{"formula": "Sr3Ca3HfO8", "sg": "C2/m", "case": "+2% uniaxial strain along [001]", "xc": "CHGNet 0.3.0 (machine-learned potential)", "volume [Å³/atom]": 16.5}
{"formula": "Ba-Pt-Cu compound Ba2PtCu", "sg": "R3m", "case": "-2.25% biaxial strain in the (0001) plane", "xc": "HSE06", "volume [Å³/atom]": 36.5}